Computed values

Within r2SCAN+U, cubic Cu3Fe2O12W2 [Pn-3] is found to have an energy of formation of -1.6 eV per atom.

Within r²SCAN, Ge3SiO8 [P3221] is found to have an energy of formation of -2.1 eV per atom.

Within r²SCAN, orthorhombic HfLaO5Sc [Pnnm] is found to have an energy of formation of -3.6 eV per atom.

Within r2SCAN+U, orthorhombic MgO4Sr3 [Pnnm] is found to have an energy of formation of -2.9 eV per atom.

Within r²SCAN, Pt3Ge2 [Pnma] is found to have an energy of formation of -0.3 eV per atom.

tetragonal AuBiO6Sc2 [I4/mcm] was studied in r2SCAN+rVV10, where its energy of formation equals -2.2 eV per atom.

tetragonal Ga10La2Mn [I4/mmm] was studied in r²SCAN, where its energy of formation equals -0.5 eV per atom.

Within r²SCAN, cubic As3O12Rb3Y2 [Ia-3d] is found to have an energy of formation of -2.3 eV per atom.

Within r²SCAN, cubic CuInMn2 [F-43m] is found to have an energy of formation of 0.0 eV per atom.

Within r²SCAN, tetragonal Al2CoMn [P4/mmm] is found to have an energy of formation of -0.4 eV per atom.

orthorhombic InO4Sb [P21212] (treated as non-magnetic) was studied in r²SCAN, where its energy of formation equals -1.7 eV per atom.

tetragonal BiO4P [I41/a] was studied in r²SCAN, where its energy of formation equals -2.0 eV per atom. Experimentally, BiO4P (monoclinic, P21/c) has a formation enthalpy of -1173 kJ/mol.